First-principles data

Formula & System & Theory & Remark & Elastic constant C$_{44}$ [GPa] & Elastic constant C$_{55}$ [GPa] & Elastic constant C$_{66}$ [GPa] \\
\hline
Sn-alloyed polar Pca2₁ ZrO$_2$ with Sn on 6.25% of cation sites & (111) film, 0% biaxial strain, Zr$_{30}$Sn$_2$O$_{64}$ SQS cell, single domain, axis 1 = long axis, axis 3 ∥ P (fluorite reference) & DFT-LDA & not checked against measurements & 87 & 89 & 128 \\
polar orthorhombic HfO$_2$ (space group 29) with cation-site Lu at 6.25% and compensating O vacancies on 1.56% of the O sublattice & (111) film, 0% biaxial strain, Hf$_{30}$Lu$_2$O$_{63}$ SQS cell, single domain, axis 1 = long axis, axis 3 ∥ P (fluorite reference) & GGA-PBEsol & not checked against measurements & 85 & 82 & 120 \\
polar orthorhombic Hf$_{0.75}$Zr$_{0.25}$O$_2$ (space group 29) with cation-site Al at 6.25% and compensating O vacancies on 1.56% of the O sublattice & fully relaxed, one Hf$_{23}$Zr$_7$Al$_2$O$_{63}$ special quasirandom structure (SQS), single-domain, x_1 along the long axis and x_3 along P, with P referenced to fluorite & r2SCAN+rVV10 & not checked against measurements & 74 & 61 & 104 \\